Task: estimate the r2SCAN result for ordered LiIn₀.₅Al₀.₅Se₀.₅S₁.₅ [P1, no. 1].
Answer: ΔEf -1.28 eV/atom

Task: estimate the HSE06 result for MgPb₃S₂Se₂ [R3̄m, no. 166].
Answer: ΔEf -0.77 eV/atom

Task: estimate the r2SCAN result for Au4Se4IBr3 [P1].
Answer: ΔEf -0.22 eV/atom

Task: estimate the HSE06 result for VCaO₂ [R3̄m, no. 166] (remark: not the ground state).
Answer: ΔEf -2.70 eV/atom

Q: What does HSE06 give for Rh₂MgO₆ [P3̄1m, no. 162]?
A: The ΔEf is -0.80 eV/atom.

Task: estimate the PET-OMat-S (machine-learned potential) result for PdLaAs [F4̄3m, no. 216].
Answer: ΔEf -1.08 eV/atom

Q: What does r2SCAN give for In4GaBSb6 [C222]?
A: The ΔEf is -0.04 eV/atom.

Task: estimate the LDA result for SrMgPd6 [P4/mmm].
Answer: ΔEf -0.39 eV/atom